{"compound": "Ru2Si4TaTi", "space_group": "P2/m, monoclinic", "method": "PBEsol", "density of states N(E) averaged over approximately EF ± 0.2 eV [states/eV per atom]": 0.519}
{"compound": "Zr6FeTe2", "space_group": "P-62m", "system": "+2.25% shear strain between [0001] and [11-20]", "method": "LDA", "density of states N(E) averaged over approximately EF ± 0.2 eV [states/eV per atom]": 0.900}
{"compound": "HfTi2CN2", "space_group": "P3m1", "method": "optB88-vdW", "density of states N(E) averaged over approximately EF ± 0.2 eV [states/eV per atom]": 0.358}
{"compound": "rock salt CTi", "experimental value": "shear modulus = 182 GPa (cubic, polycrystal, 293 K), Young's modulus = 451 GPa (fcc), C11 = 500 GPa (cubic, single crystal, 298 K), C12 = 113 GPa (cubic, single crystal, 298 K), C44 = 178.8 GPa", "method": "LDA", "density of states N(E) averaged over approximately EF ± 0.2 eV [states/eV per atom]": 0.149, "G_Hill [GPa]": 199.7, "isotropic Young's modulus in the Voigt–Reuss–Hill (VRH) scheme [GPa]": 485.4, "elastic stiffness coefficient c11 [GPa]": 593.7, "elastic stiffness coefficient c12 [GPa]": 129.3, "elastic stiffness coefficient c44 [GPa]": 180.6}
{"compound": "B2 CoSi", "method": "PBE", "density of states N(E) averaged over approximately EF ± 0.2 eV [states/eV per atom]": 0.883, "Fermi velocity averaged over the Fermi surface [10⁵ m/s]": 2.566, "spin polarisation of the electronic states near the Fermi level [%]": -55.27, "largest on-site spin moment [μB]": 0.545, "total-energy difference E − E_P213 [meV atom⁻¹]": 209.8}
{"compound": "Ru", "method": "MS2", "density of states N(E) averaged over approximately EF ± 0.2 eV [states/eV per atom]": 0.780, "Fermi velocity averaged over the Fermi surface [10⁵ m/s]": 6.618}
{"compound": "Ga3Al2NSb4", "space_group": "Imm2", "method": "PBE", "density of states N(E) averaged over approximately EF ± 0.2 eV [states/eV per atom]": 0.132}
{"compound": "Ag2CuSb", "space_group": "Pmm2, orthorhombic", "method": "PBEsol", "density of states N(E) averaged over approximately EF ± 0.2 eV [states/eV per atom]": 0.270}
{"compound": "Nb2O6RbSc", "space_group": "I-42m, tetragonal", "method": "PBE", "density of states N(E) averaged over approximately EF ± 0.2 eV [states/eV per atom]": 0.612}
{"compound": "O6SnSr2Ta", "space_group": "P4/mmm, tetragonal", "system": "2.5 GPa", "method": "r2SCAN", "density of states N(E) averaged over approximately EF ± 0.2 eV [states/eV per atom]": 0.200}
{"compound": "BiNbO6Sr2", "space_group": "P4/mmm, tetragonal", "method": "r2SCAN", "density of states N(E) averaged over approximately EF ± 0.2 eV [states/eV per atom]": 0.121}
{"compound": "FPW", "space_group": "P-6m2, hexagonal", "method": "r2SCAN+rVV10", "density of states N(E) averaged over approximately EF ± 0.2 eV [states/eV per atom]": 0.862}
{"compound": "HfNbC2", "space_group": "R-3m", "system": "on the lattice of TaNbC2", "method": "LDA", "density of states N(E) averaged over approximately EF ± 0.2 eV [states/eV per atom]": 0.275}
{"compound": "AuGeLi2", "space_group": "F-43m, cubic", "system": "uniaxial strain ε = +1.6% along [001]", "method": "PBEsol", "density of states N(E) averaged over approximately EF ± 0.2 eV [states/eV per atom]": 0.257, "Fermi velocity averaged over the Fermi surface [10⁵ m/s]": 9.664, "energy difference ΔE with respect to the unstrained lattice [meV atom⁻¹]": 0.387, "uniaxial stress σ (positive in tension) [GPa]": 0.559}
{"compound": "NbO5W", "space_group": "Amm2, orthorhombic", "system": "-1.2% biaxial strain parallel to (001)", "method": "LDA", "density of states N(E) averaged over approximately EF ± 0.2 eV [states/eV per atom]": 0.453}
{"compound": "Fe3Mn4Pt", "space_group": "I4/mmm, tetragonal", "method": "LDA", "remark": "doubtful: a missing or small moment may come from starting with too little spin, or none", "density of states N(E) averaged over approximately EF ± 0.2 eV [states/eV per atom]": 1.497}
{"compound": "Tl3Y", "space_group": "Pm-3m, cubic", "system": "fixed YIn3 cell", "method": "r2SCAN", "density of states N(E) averaged over approximately EF ± 0.2 eV [states/eV per atom]": 0.417}
{"compound": "HfN3Ti2", "space_group": "P-3m1, trigonal", "system": "-1.6% biaxial strain parallel to (11-20)", "method": "optB88-vdW", "remark": "doubtful: the k-mesh, or the interpolation on it, may be too coarse", "density of states N(E) averaged over approximately EF ± 0.2 eV [states/eV per atom]": 0.346}
{"compound": "Cr2MoN4W", "space_group": "P3m1, trigonal", "system": "-2% biaxial strain parallel to (0001)", "method": "r2SCAN", "density of states N(E) averaged over approximately EF ± 0.2 eV [states/eV per atom]": 0.493}
{"compound": "AgCu", "space_group": "P4/mmm, tetragonal", "system": "uniaxial strain ε = -1.5% along [001]", "method": "LDA", "density of states N(E) averaged over approximately EF ± 0.2 eV [states/eV per atom]": 0.283, "Fermi velocity averaged over the Fermi surface [10⁵ m/s]": 10.19}
{"compound": "RuIrO4", "space_group": "Cmmm", "system": "-2.25% biaxial strain in the (100) plane, other dimensions held", "method": "r2SCAN", "density of states N(E) averaged over approximately EF ± 0.2 eV [states/eV per atom]": 0.414, "energy difference ΔE with respect to the unstrained lattice [meV atom⁻¹]": 28.65, "avg. in-plane stress (+ = tension) [GPa]": -19.97}
{"compound": "TaWMoP3", "space_group": "P-6", "method": "PBE", "density of states N(E) averaged over approximately EF ± 0.2 eV [states/eV per atom]": 0.322}
{"compound": "CoMo2", "space_group": "Fm-3m, cubic", "system": "10 GPa", "method": "LDA", "density of states N(E) averaged over approximately EF ± 0.2 eV [states/eV per atom]": 1.282, "Fermi velocity averaged over the Fermi surface [10⁵ m/s]": 3.403}
{"compound": "CdHgSb", "space_group": "F-43m, cubic", "system": "fixed AgCdSb cell", "method": "MS2", "density of states N(E) averaged over approximately EF ± 0.2 eV [states/eV per atom]": 0.466, "Fermi velocity averaged over the Fermi surface [10⁵ m/s]": 9.694}
{"compound": "C4Nb3Ta", "space_group": "P-6m2, hexagonal", "method": "LDA", "remark": "doubtful", "density of states N(E) averaged over approximately EF ± 0.2 eV [states/eV per atom]": 0.420}
{"compound": "NbW", "space_group": "P21/m, monoclinic", "system": "12 GPa", "method": "PBE", "density of states N(E) averaged over approximately EF ± 0.2 eV [states/eV per atom]": 0.611, "enthalpy relative to the Cmmm phase [meV atom⁻¹]": -0.160}
{"compound": "C40 Si2V", "space_group": "P6422, hexagonal", "system": "uniaxial strain ε = -1.5% along [11-20]", "method": "r2SCAN", "density of states N(E) averaged over approximately EF ± 0.2 eV [states/eV per atom]": 0.554}
{"compound": "Mg2Ni2Sn", "space_group": "P4/mbm, tetragonal", "method": "PBEsol", "density of states N(E) averaged over approximately EF ± 0.2 eV [states/eV per atom]": 0.610}
{"compound": "GeSc2Se2Te2", "system": "sheet, -1% biaxial strain in its plane", "method": "PBEsol", "density of states N(E) averaged over approximately EF ± 0.2 eV [states/eV per atom]": 0.293}
{"compound": "C2MoSi", "space_group": "P-4m2, tetragonal", "system": "+3% biaxial strain parallel to (001)", "method": "PBEsol", "density of states N(E) averaged over approximately EF ± 0.2 eV [states/eV per atom]": 0.661, "Fermi velocity averaged over the Fermi surface [10⁵ m/s]": 3.904, "energy difference ΔE with respect to the unstrained lattice [meV atom⁻¹]": 16.55, "avg. in-plane stress (+ = tension) [GPa]": 7.734}
{"compound": "CHfN2Nb2", "space_group": "I4mm, tetragonal", "system": "fixed HfZr2CN2 cell", "method": "PBE", "density of states N(E) averaged over approximately EF ± 0.2 eV [states/eV per atom]": 0.344, "orientationally averaged unscreened plasma frequency [eV]": 6.646, "bare in-plane plasma frequency ωp,ab [eV]": 8.059, "Drude plasma energy ħω_p along the c axis [eV]": 1.623, "ρ × λ (directional average) [10⁻¹⁶ Ω m²]": 8.763, "in-plane ρλ product [10⁻¹⁶ Ω m²]": 5.987}
{"compound": "cubic perovskite BaO3Ru", "space_group": "Pm-3m, cubic", "method": "PBE", "density of states N(E) averaged over approximately EF ± 0.2 eV [states/eV per atom]": 0.433, "spin polarisation of the electronic states near the Fermi level [%]": -7.32, "largest on-site spin moment [μB]": 1.186}